Relaxed structures from a DFT study of Ge at the coincidence interface of Mo(110) with N-terminated TiN(111)

They can include metastable forms and reference structures, such as a clean host or a free molecule. Learned potentials proposed many of the starting structures, and made any amorphous part.

A slab (GeMo82N52Ti39), relaxed in r2SCAN with the first 40 atoms held:
174
Lattice="7.2762 2.5725 0 -1.819 12.8626 0 0 0 32.88" pbc="T T F"
Ti 1.447 0.794 12.41
Ti 2.827 3.326 12.444
Ti 5.783 3.336 12.438
Ti 1.125 11.125 12.406
Ti 4.052 11.103 12.439
Ti 2.544 13.684 12.387
Ti 5.472 13.695 12.376
Ti -0.108 3.313 12.483
Ti 4.223 5.902 12.506
Ti -0.28 8.522 12.495
Ti 5.615 8.504 12.55
Ti 1.272 5.947 12.568
Ti 2.655 8.497 12.605
N 1.364 2.379 13.618
N 4.292 2.438 13.577
N 1.12 12.862 13.637
N 5.439 15.36 13.578
N 2.763 4.922 13.72
N 5.657 4.893 13.733
N -0.326 10.363 13.742
N 4.077 12.933 13.737
N -0.099 4.889 13.768
N 4.308 7.502 13.803
N 2.532 10.395 13.789
N 5.403 10.395 13.829
N 1.118 7.726 13.937
Mo 1.327 3.854 15.044
Mo 4.039 3.883 15.068
Mo 5.771 6.43 15.09
Mo 2.882 6.502 15.072
Mo 1.113 11.383 15.127
Mo 5.624 13.909 15.115
Mo 2.06 1.147 15.241
Mo 6.667 3.719 15.226
Mo -0.511 8.806 15.199
Mo 3.935 11.397 15.161
Mo 2.918 13.994 15.183
Mo 0.17 6.25 15.302
Mo 4.79 8.903 15.285
Mo 2.164 9.014 15.379
N 1.363 2.516 6.519
N 4.303 2.508 6.506
N 5.699 5.094 6.538
N -0.302 10.194 6.532
N 1.09 12.778 6.502
N 4.033 12.771 6.514
N 5.425 15.36 6.5
N -0.176 5.085 6.577
N 2.76 5.092 6.557
N 1.231 7.635 6.587
N 4.165 7.645 6.587
N 2.636 10.193 6.555
N 5.572 10.198 6.574
Ti -0.104 1.63 7.282
Ti 2.834 1.625 7.273
Ti 1.299 4.21 7.33
Ti 4.235 4.208 7.303
Ti 1.163 9.346 7.35
Ti -0.384 11.911 7.28
Ti 2.557 11.912 7.297
Ti 5.499 11.915 7.321
Ti 3.953 14.485 7.273
Ti -0.235 6.782 7.384
Ti 2.702 6.784 7.378
Ti 5.639 6.787 7.359
Ti 4.104 9.349 7.372
N 1.432 0.797 8.807
N 2.82 3.378 8.849
N 5.766 3.375 8.822
N 1.159 11.055 8.845
N 2.554 13.647 8.806
N 5.497 13.635 8.82
N -0.118 3.372 8.877
N 1.287 5.933 8.917
N 4.218 5.938 8.901
N -0.246 8.485 8.899
N 2.691 8.492 8.92
N 5.625 8.498 8.921
N 4.093 11.053 8.873
Ti 1.372 2.464 9.945
Ti 5.439 15.339 9.949
Ti 4.321 2.474 9.951
Ti 5.706 5.049 9.968
Ti 2.761 5.055 10.001
Ti -0.304 10.201 9.984
Ti 2.642 10.196 10.017
Ti 5.591 10.205 10.05
Ti 1.105 12.768 9.954
Ti 4.034 12.773 9.964
Ti -0.167 5.067 10.06
Ti 1.248 7.635 10.095
Ti 4.177 7.643 10.088
N -0.066 1.634 11.197
N 2.874 1.64 11.173
N 4.273 4.204 11.226
N -0.345 11.934 11.176
N 2.589 11.936 11.207
N 5.526 11.935 11.243
N 3.993 14.505 11.169
N 1.329 4.203 11.272
N -0.211 6.778 11.333
N 2.729 6.773 11.337
N 5.67 6.769 11.3
N 1.194 9.359 11.295
N 4.12 9.353 11.33
Mo 2.982 2.505 17.341
Mo 5.731 2.49 17.338
Mo 0.261 2.51 17.378
Mo 2.098 5.071 17.388
Mo 4.807 5.088 17.384
Mo -0.625 12.757 17.374
Mo 2.092 12.761 17.407
Mo 4.816 12.759 17.423
Mo -0.65 5.047 17.469
Mo 1.173 7.626 17.496
Mo 3.906 7.614 17.482
Mo 0.253 10.207 17.456
Mo 3 10.226 17.517
Mo 5.715 10.211 17.488
Mo 2.084 1.205 19.626
Mo 1.198 3.772 19.636
Mo 3.924 3.771 19.629
Mo 6.648 3.771 19.629
Mo 2.979 14.07 19.64
Mo 0.275 6.337 19.68
Mo 3.008 6.342 19.662
Mo 5.738 6.335 19.652
Mo -0.657 8.918 19.676
Mo 2.078 8.919 19.692
Mo 4.81 8.922 19.705
Mo -1.582 11.503 19.652
Mo 1.146 11.5 19.656
Mo 3.884 11.505 19.672
Mo 0.25 2.481 21.857
Mo 2.983 2.495 21.864
Mo 5.709 2.467 21.889
Mo -0.646 5.049 21.885
Mo 2.087 5.045 21.888
Mo 4.809 5.052 21.87
Mo 1.169 7.618 21.882
Mo 3.904 7.622 21.89
Mo 0.251 10.211 21.874
Mo 2.973 10.214 21.896
Mo 5.718 10.202 21.882
Mo -0.639 12.779 21.882
Mo 2.095 12.81 21.872
Mo 4.816 12.786 21.872
Mo 2.102 1.234 24.075
Mo 1.17 3.776 24.097
Mo 3.937 3.76 24.133
Mo 6.63 3.785 24.065
Mo 0.254 6.347 24.139
Mo 2.984 6.343 24.129
Mo 5.727 6.343 24.143
Mo -0.655 8.917 24.095
Mo 2.063 8.918 24.136
Mo 4.801 8.912 24.133
Ge 1.217 11.528 24.071
Mo 3.924 11.51 24.104
Mo 3.02 14.078 24.114
Mo -1.551 11.541 24.155
Mo 2.869 10.257 26.126
Mo 0.309 2.411 26.235
Mo 2.972 2.555 26.175
Mo 2.09 5.039 26.238
Mo 4.839 5.067 26.203
Mo 3.896 7.642 26.248
Mo 0.128 10.153 26.235
Mo 4.781 12.594 26.236
Mo -0.638 5.031 26.252
Mo 1.135 7.623 26.254
Mo 5.666 10.178 26.269
Mo 0.446 12.697 26.309
Mo 5.281 15.323 26.427

A slab (GeMo83N52Ti39), relaxed in r2SCAN with the first 40 atoms held:
175
Lattice="7.2762 2.5725 0 -1.819 12.8626 0 0 0 32.88" pbc="T T F"
Ti 1.447 0.794 12.41
Ti 2.827 3.326 12.444
Ti 5.783 3.336 12.438
Ti 1.125 11.125 12.406
Ti 4.052 11.103 12.439
Ti 2.544 13.684 12.387
Ti 5.472 13.695 12.376
Ti -0.108 3.313 12.483
Ti 4.223 5.902 12.506
Ti -0.28 8.522 12.495
Ti 5.615 8.504 12.55
Ti 1.272 5.947 12.568
Ti 2.655 8.497 12.605
N 1.364 2.379 13.618
N 4.292 2.438 13.577
N 1.12 12.862 13.637
N 5.439 15.36 13.578
N 2.763 4.922 13.72
N 5.657 4.893 13.733
N -0.326 10.363 13.742
N 4.077 12.933 13.737
N -0.099 4.889 13.768
N 4.308 7.502 13.803
N 2.532 10.395 13.789
N 5.403 10.395 13.829
N 1.118 7.726 13.937
Mo 1.327 3.854 15.044
Mo 4.039 3.883 15.068
Mo 5.771 6.43 15.09
Mo 2.882 6.502 15.072
Mo 1.113 11.383 15.127
Mo 5.624 13.909 15.115
Mo 2.06 1.147 15.241
Mo 6.667 3.719 15.226
Mo -0.511 8.806 15.199
Mo 3.935 11.397 15.161
Mo 2.918 13.994 15.183
Mo 0.17 6.25 15.302
Mo 4.79 8.903 15.285
Mo 2.164 9.014 15.379
Ge -0.15 3.411 5.216
N 4.293 2.533 6.496
N 1.278 2.584 6.464
N -0.162 4.988 6.519
N 5.777 5.141 6.491
N -0.302 10.2 6.531
N 1.082 12.809 6.498
N 4.033 12.778 6.514
N 5.422 15.389 6.535
N 2.767 5.083 6.589
N 1.229 7.619 6.577
N 4.19 7.633 6.619
N 2.636 10.197 6.555
N 5.584 10.187 6.565
Ti 2.823 1.641 7.257
Ti 4.26 4.217 7.313
Ti -0.378 11.906 7.307
Ti 2.552 11.918 7.307
Ti 5.501 11.915 7.333
Ti 3.942 14.474 7.299
Ti -0.094 1.573 7.437
Ti -0.235 6.777 7.365
Ti 2.699 6.801 7.417
Ti 1.159 9.347 7.361
Ti 4.097 9.367 7.393
Ti 1.359 4.245 7.493
Ti 5.597 6.823 7.512
N 1.428 0.817 8.783
N 2.825 3.382 8.819
N 5.759 3.39 8.804
N 1.15 11.062 8.822
N 5.491 13.637 8.805
N 2.545 13.66 8.775
N -0.11 3.377 8.905
N 1.287 5.926 8.891
N 4.232 5.937 8.891
N -0.247 8.475 8.867
N 2.69 8.49 8.901
N 5.639 8.489 8.896
N 4.09 11.052 8.852
Ti 1.38 2.483 9.996
Ti 4.32 2.496 9.962
Ti 5.713 5.065 10.026
Ti -0.309 10.198 9.989
Ti 2.635 10.199 10.027
Ti 1.1 12.782 9.957
Ti 4.029 12.776 9.967
Ti 5.443 15.34 9.979
Ti -0.16 5.072 10.101
Ti 2.78 5.08 10.054
Ti 1.243 7.633 10.1
Ti 4.17 7.653 10.119
Ti 5.588 10.199 10.058
N -0.062 1.631 11.208
N 2.88 1.639 11.178
N 4.273 4.202 11.238
N -0.343 11.932 11.175
N 2.587 11.937 11.202
N 5.523 11.935 11.238
N 3.991 14.502 11.17
N 1.333 4.209 11.286
N -0.213 6.786 11.338
N 2.726 6.782 11.344
N 5.67 6.776 11.313
N 1.19 9.36 11.291
N 4.116 9.359 11.332
Mo 2.981 2.505 17.337
Mo 5.728 2.487 17.34
Mo 0.258 2.51 17.375
Mo 2.098 5.073 17.388
Mo 4.807 5.09 17.383
Mo -0.624 12.754 17.373
Mo 2.094 12.762 17.407
Mo 4.815 12.761 17.417
Mo -0.646 5.047 17.468
Mo 1.176 7.622 17.494
Mo 3.908 7.618 17.484
Mo 0.255 10.207 17.453
Mo 3 10.228 17.519
Mo 5.719 10.215 17.492
Mo 2.083 1.205 19.626
Mo 1.2 3.77 19.637
Mo 3.922 3.773 19.625
Mo 6.641 3.776 19.618
Mo 2.977 14.069 19.646
Mo 0.275 6.336 19.681
Mo 3.008 6.339 19.663
Mo 5.739 6.335 19.655
Mo -0.659 8.915 19.677
Mo 2.078 8.919 19.694
Mo 4.817 8.91 19.696
Mo -1.58 11.5 19.652
Mo 1.145 11.498 19.662
Mo 3.882 11.501 19.678
Mo 0.26 2.483 21.861
Mo 2.982 2.487 21.876
Mo 5.709 2.481 21.882
Mo 2.092 5.045 21.887
Mo -0.637 5.054 21.889
Mo 4.813 5.054 21.865
Mo 1.181 7.628 21.895
Mo 3.909 7.627 21.897
Mo 0.266 10.217 21.883
Mo 2.994 10.207 21.887
Mo 5.723 10.215 21.901
Mo -0.653 12.786 21.864
Mo 2.085 12.803 21.881
Mo 4.815 12.79 21.886
Mo 6.64 3.789 24.05
Mo 2.104 1.186 24.101
Mo 1.192 3.776 24.109
Mo 3.938 3.761 24.126
Mo 0.268 6.344 24.138
Mo 3.003 6.344 24.139
Mo 5.744 6.344 24.148
Mo -0.662 8.915 24.115
Mo 4.808 8.914 24.143
Mo -1.578 11.524 24.121
Mo 1.159 11.484 24.06
Mo 3.865 11.509 24.132
Mo 2.992 14.067 24.145
Mo 2.065 8.919 24.154
Mo 0.355 2.432 26.228
Mo 3.064 2.57 26.186
Mo 2.112 5.062 26.233
Mo 4.876 5.05 26.21
Mo 2.927 10.215 26.213
Mo 5.694 10.199 26.235
Mo 0.166 10.252 26.235
Mo 4.741 12.68 26.201
Mo -0.634 5.048 26.258
Mo 1.169 7.64 26.257
Mo 3.907 7.63 26.257
Mo 0.592 12.752 26.4
Mo 5.358 15.375 26.406

A slab (GeMo83N52Ti39), relaxed in r2SCAN with the first 40 atoms held:
175
Lattice="7.2762 2.5725 0 -1.819 12.8626 0 0 0 32.88" pbc="T T F"
Ti 1.447 0.794 12.41
Ti 2.827 3.326 12.444
Ti 5.783 3.336 12.438
Ti 1.125 11.125 12.406
Ti 4.052 11.103 12.439
Ti 2.544 13.684 12.387
Ti 5.472 13.695 12.376
Ti -0.108 3.313 12.483
Ti 4.223 5.902 12.506
Ti -0.28 8.522 12.495
Ti 5.615 8.504 12.55
Ti 1.272 5.947 12.568
Ti 2.655 8.497 12.605
N 1.364 2.379 13.618
N 4.292 2.438 13.577
N 1.12 12.862 13.637
N 5.439 15.36 13.578
N 2.763 4.922 13.72
N 5.657 4.893 13.733
N -0.326 10.363 13.742
N 4.077 12.933 13.737
N -0.099 4.889 13.768
N 4.308 7.502 13.803
N 2.532 10.395 13.789
N 5.403 10.395 13.829
N 1.118 7.726 13.937
Mo 1.327 3.854 15.044
Mo 4.039 3.883 15.068
Mo 5.771 6.43 15.09
Mo 2.882 6.502 15.072
Mo 1.113 11.383 15.127
Mo 5.624 13.909 15.115
Mo 2.06 1.147 15.241
Mo 6.667 3.719 15.226
Mo -0.511 8.806 15.199
Mo 3.935 11.397 15.161
Mo 2.918 13.994 15.183
Mo 0.17 6.25 15.302
Mo 4.79 8.903 15.285
Mo 2.164 9.014 15.379
Ge 5.735 3.384 5.184
N 7.16 2.568 6.443
N 1.374 2.509 6.55
N 4.382 2.557 6.462
N 5.718 4.987 6.476
N -0.31 10.223 6.526
N 1.081 12.802 6.492
N 4.03 12.799 6.549
N -0.177 5.066 6.566
N 2.788 5.079 6.589
N 1.232 7.636 6.587
N 4.179 7.632 6.576
N 2.637 10.199 6.554
N 5.574 10.203 6.571
Ti 2.859 1.634 7.288
Ti 5.641 6.775 7.335
Ti -0.395 11.927 7.256
Ti 2.548 11.899 7.321
Ti 5.505 11.907 7.346
Ti 1.298 4.226 7.37
Ti -0.237 6.78 7.393
Ti 2.698 6.8 7.402
Ti 1.16 9.35 7.359
Ti 4.108 9.347 7.381
Ti 3.966 14.427 7.433
Ti -0.043 1.664 7.451
Ti 4.194 4.244 7.46
N 1.435 0.8 8.778
N -0.115 3.362 8.85
N 2.835 3.373 8.839
N 1.15 11.069 8.816
N 2.545 13.663 8.789
N 5.49 13.659 8.794
N 5.774 3.379 8.851
N 1.285 5.929 8.897
N 4.232 5.924 8.874
N -0.255 8.493 8.873
N 2.689 8.489 8.895
N 5.624 8.486 8.888
N 4.087 11.056 8.857
Ti 1.393 2.493 9.999
Ti 4.327 2.496 9.999
Ti 2.753 5.074 10.044
Ti 5.711 5.062 10.021
Ti -0.313 10.21 9.987
Ti 2.636 10.195 10.022
Ti 1.105 12.785 9.96
Ti 4.035 12.766 9.994
Ti 5.448 15.361 9.987
Ti -0.171 5.066 10.063
Ti 1.24 7.636 10.101
Ti 4.173 7.637 10.09
Ti 5.585 10.199 10.055
N -0.061 1.638 11.211
N 2.877 1.637 11.185
N 4.271 4.209 11.241
N -0.34 11.933 11.18
N 2.587 11.933 11.207
N 5.528 11.932 11.241
N 3.997 14.504 11.18
N 1.325 4.209 11.279
N -0.216 6.78 11.329
N 2.726 6.779 11.337
N 5.67 6.778 11.303
N 1.19 9.361 11.289
N 4.115 9.353 11.325
Mo 2.981 2.505 17.337
Mo 5.728 2.487 17.34
Mo 0.258 2.51 17.375
Mo 2.098 5.073 17.388
Mo 4.806 5.09 17.382
Mo -0.623 12.755 17.373
Mo 2.094 12.762 17.407
Mo 4.815 12.761 17.417
Mo -0.646 5.047 17.468
Mo 1.176 7.622 17.494
Mo 3.908 7.618 17.485
Mo 0.255 10.207 17.453
Mo 3 10.228 17.519
Mo 5.719 10.215 17.492
Mo 2.083 1.206 19.626
Mo 1.2 3.77 19.637
Mo 3.922 3.774 19.625
Mo 6.641 3.776 19.618
Mo 2.977 14.069 19.645
Mo 0.274 6.336 19.681
Mo 3.008 6.339 19.663
Mo 5.74 6.335 19.655
Mo -0.659 8.915 19.677
Mo 2.078 8.919 19.694
Mo 4.816 8.91 19.696
Mo -1.579 11.5 19.652
Mo 1.145 11.498 19.662
Mo 3.882 11.501 19.678
Mo 0.26 2.483 21.861
Mo 2.982 2.487 21.876
Mo 5.709 2.481 21.882
Mo 2.092 5.045 21.887
Mo -0.638 5.054 21.889
Mo 4.813 5.054 21.865
Mo 1.181 7.628 21.895
Mo 3.909 7.627 21.897
Mo 0.266 10.217 21.883
Mo 2.994 10.207 21.887
Mo 5.723 10.215 21.901
Mo -0.653 12.786 21.864
Mo 2.085 12.803 21.881
Mo 4.815 12.79 21.886
Mo 2.105 1.187 24.1
Mo 1.192 3.776 24.109
Mo 3.938 3.761 24.126
Mo 6.64 3.789 24.05
Mo 0.268 6.344 24.138
Mo 3.003 6.344 24.139
Mo 5.744 6.345 24.148
Mo -0.662 8.915 24.115
Mo 4.808 8.914 24.143
Mo -1.577 11.524 24.122
Mo 1.159 11.484 24.06
Mo 3.865 11.509 24.132
Mo 2.993 14.068 24.145
Mo 2.065 8.919 24.155
Mo 0.355 2.431 26.228
Mo 3.063 2.569 26.186
Mo 2.112 5.062 26.233
Mo 4.876 5.051 26.21
Mo 2.927 10.216 26.213
Mo 5.694 10.199 26.235
Mo 0.165 10.252 26.236
Mo 4.74 12.68 26.201
Mo -0.634 5.048 26.258
Mo 1.169 7.64 26.257
Mo 3.907 7.63 26.257
Mo 0.592 12.752 26.4
Mo 5.358 15.374 26.406
